[DFT-r2SCAN] Ca₂AlGe₂ (space group #72): bulk modulus = 49 GPa
[DFT-r2SCAN] Ti₇TaN₈ (space group #225): bulk modulus = 302 GPa
[DFT-r2SCAN] Cr₂TiSe₄ (space group #12): bulk modulus = 73 GPa
[r²SCAN+rVV10] YBe₃As₃ (space group #148): bulk modulus = 80 GPa
[DFT-r2SCAN] Tc3FeAl4 (space group Pmma): bulk modulus = 169 GPa
[DFT-r2SCAN] Pd₅SnP (space group #123): bulk modulus = 171 GPa
[DFT-r2SCAN] Y4GaTe3 (space group Cmmm): bulk modulus = 60 GPa
[DFT-PBEsol] Sc2RuSi2 (space group C2/m): bulk modulus = 131 GPa
[DFT-r2SCAN] ZnAlSbTe (space group #25): bulk modulus = 51 GPa
[DFT-r2SCAN] Sr₇MnRh₈Te₈O₄₈ (space group #5): bulk modulus = 104 GPa
[r²SCAN+U] Pb₅Ti₅O₁₄ (space group #1): bulk modulus = 59 GPa
[DFT-r2SCAN] TaCo (space group R-3m): bulk modulus = 201 GPa